formula; space group; case; functional; remark; result
Zr₄GaC₃; #194; (101̄2) face, a half layer of Zr termination above C, Ga, a half layer of Zr, ZrC, a half layer of Zr, Zr, 2 C, C, Ga, Zr, a half layer of Zr and ZrC; r²SCAN; -; γ_surf 2.3 J/m²
Hf3GeO8; I-42m; Al on Ge's site; DD-RSH-CAM; -; "(+/3+) defect level above the top of the valence band 1.41 eV; (+/3+) defect level below the bottom of the conduction band 6.09 eV; (-/+) defect level above the top of the valence band 1.70 eV; (-/+) defect level below the bottom of the conduction band 5.81 eV"
Dy₃AgGeS₇; #173; F_{S}, on the 6c site with fractional coordinates (0.11, 0.28, 0.94); HSE; 4f levels left out; "(0/+) defect level above the top of the valence band 2.26 eV; (0/+) defect level below the bottom of the conduction band 0.67 eV; (-/0) defect level above the top of the valence band 2.33 eV; (-/0) defect level below the bottom of the conduction band 0.59 eV"
InP; -; V_{In}-P_{In} complex; HSE; "P_In–v_In(+1) can rearrange into a lower defect; P_In–v_In can rearrange into a lower defect; another spin is within 0.1 eV"; total magnetization for charge state q = +1 0 Bohr magnetons